cubic In₂O₃, Oᵢ–Ti(In) pair, charge 0, spin 1/2, on the In site with 6 O at a mean 2.19 Å, about C1 symmetry, nucleus: O with 1 Ti at 2.10 Å, 3 In at 2.12 to 2.23 Å and 1 O at 2.40 Å, 2.4 Å from the atom with the most spin by r2SCAN on HSE06 geometries (remark: this charge is never the stable one; in a test radical the isotropic part was over 25% off the all-electron value) -> Fermi contact hyperfine coupling a_iso of ¹⁷O -12.6 MHz, ¹⁷O dipolar hyperfine coupling T (A∥ = a_iso + 2T) -6.61 MHz
α-quartz SiO2 (space group P3221), As on Si's site next to Mg on Si's site, charge 0, spin 1/2, about C1 symmetry, nucleus: O with 2 Si at 1.61 to 1.63 Å, 5.03 Å from the atom with the most spin by r2SCAN on HSE06 geometries (remark: HSE06, which gave the structure, may spread the hole too far; in a test radical the isotropic part was over 25% off the all-electron value) -> Fermi contact hyperfine coupling a_iso of ¹⁷O -6.28 MHz, ¹⁷O dipolar hyperfine coupling T (A∥ = a_iso + 2T) -6.24 MHz